Calculated properties

GaMoSc2 (space group Fm-3m); DFT (r2SCAN); total magnetic moment per atom 0.00 μB/atom
PtO7N2 (space group I-4); r²SCAN+rVV10; V/N 14.3 A^3/atom
SnTh2O2 (space group I4/mmm); DFT (r2SCAN); density 9.82 g/cm3; cohesive energy Ec 6.93 eV atom⁻¹; density of states at the Fermi level 0.131 per eV per atom
LiAl3B6O16H4 (space group R3m); DFT (r2SCAN); V/N 6.8 A^3/atom